Computed values

Within HSE06+BSE, monoclinic aluminum bismuth oxide (AlBiO3) [C2/m] is found to have a median of the optical transition energies of 6.430 eV.

Within PBE0, trigonal PoBiBr [P3m1] is found to have a computed E_g (direct) of 1.719 eV and a median of the optical transition energies of 4.164 eV.

alpha-Zn2V2O7 [C2/c] was studied in hybrid DFT (HSE06) (remark: doubtful: it includes the strain energy of another functional's geometry), where its enthalpy of formation equals -2.14 eV per atom.

tetragonal intermetallic LaPdAl5 [P4/mmm] was studied in PET-OMat-S (machine-learned potential), where its lowest optical-branch frequency at the BZ center (negative for an imaginary mode) equals 109.9 cm-1.

Within DFT (PBEsol), monoclinic strontium molybdenum oxide (Sr3MoO6) [P21/c] (+1% (100) biaxial strain) (remark: doubtful) is found to have a harmonic average of the effective mass of holes over crystal directions of 4.019 m0.

Within DFT (r2SCAN), rhombohedral rubidium potassium silver antimonide (Rb2KAg3Sb2) [R-3m] (+2% biaxial strain parallel to (10-10), zero out-of-plane strain) (remark: doubtful) is found to have an effective mass of electrons of 0.37 m0.

Within rev-vdW-DF2, hexagonal intermetallic NbAu2 [P6/mmm] (-1.5% (11-20) biaxial strain) is found to have a DOS within ~0.2 eV of E_F of 0.331 states/eV per atom, a strain energy of 9.174 meV per atom and a ⟨σ_∥⟩ (tension positive) of -5.834 GPa.

tetragonal manganese platinum nitride (Mn3PtN) [P-4m2] was studied in DFT (r2SCAN), where its C33 equals 260.2 GPa, its C44 equals 88.50 GPa, its largest atomic spin magnetic moment equals 3.460 μB, its local orbital moment on the most magnetic species equals 0.014 μB, its Poisson's ratio (Voigt–Reuss–Hill average) equals 0.262 and its longitudinal acoustic velocity (polycrystalline average) equals 4.960 km/s.

RuYF6 [R-3m] was studied in hybrid DFT (HSE06), where its largest atomic spin magnetic moment equals 0.870 μB.

CoNiAgCu [Pmm2] was studied in HSE12s, where its DOS within ~0.2 eV of E_F equals 0.322 states/eV per atom, its spin polarisation of the electronic states near the Fermi level equals -22.46 % and its largest atomic spin magnetic moment equals 2.599 μB.

Within vdW-DF-cx, NbW [Cmmm] is found to have a DOS within ~0.2 eV of E_F of 0.623 states/eV per atom and a mean Fermi velocity ⟨v_F⟩ of 7.561 10⁵ m/s.

rhombohedral gallium aluminum phosphide (Ga2Al5P7) [R3m] (+2% strain applied along the [11-20] axis) was studied in SevenNet-l3i5+D3(BJ) (machine-learned potential), where its strain energy equals 2.798 meV per atom and its uniaxial stress (tension positive) equals 2.223 GPa.

Ta2VS6 [P-31m] was studied in r²SCAN+D3(BJ), where its DOS within ~0.2 eV of E_F equals 0.325 states/eV per atom, its spin polarisation of the electronic states near the Fermi level equals 32.97 % and its largest atomic spin magnetic moment equals 1.984 μB.

Within DFT (r2SCAN), monoclinic iron germanide (Fe9Ge) [C2/m] (FM ordering) is found to have a DOS within ~0.2 eV of E_F of 0.393 states/eV per atom, a spin polarisation of the electronic states near the Fermi level of -7.59 % and a largest atomic spin magnetic moment of 2.590 μB.

Within r²SCAN+rVV10, trigonal HfTaSe3Te [P3m1] is found to have an enthalpy of formation of -1.08 eV per atom.

ZrNiGa [P63/mmc] was studied in OFR2, where its V/N equals 15.6 Å³/atom.